compound  case  theory  remark  shortest crystallographic axis length [angstrom]  second-largest lattice parameter [angstrom]  largest lattice constant [angstrom]  V/f.u. [Å³]  maximum ionic displacement relative to the ideal sites [angstrom]
Al/Ta-substituted TiO2 with the α-PbO2 crystal structure (4 Ti-site Al and 4 Ti-site Ta per 8 f.u.)  lowest arrangement found, stress-free, space group P2/c  r²SCAN+rVV10  not checked against measurements; the α-PbO2-type cell's phonons weren't tested  4.515  4.874  5.439  29.91  0.09
brookite TiO2 with 2 Ti replaced by Sn in a cell of 8 formula units  one quasi-random cell, stress-free, space group Pc  r²SCAN+rVV10  not checked against measurements; the brookite cell's phonons weren't tested  5.221  5.512  9.303  33.46  0.10
anatase TiO2 supercell of 8 formula units with 4 Ti replaced by Sc and 2 O vacancies  lowest arrangement found, stress-free, space group C2/m  r²SCAN+rVV10  not checked against measurements; the anatase cell is partly reconstructed  3.550  3.940  10.515  35.67  1.23
hexagonal 4H-SmScO3  stress-free, space group P31c  r²SCAN+rVV10  not checked against measurements; the 4H hexagonal cell's phonons weren't tested  5.626  5.626  9.982  68.40  1.05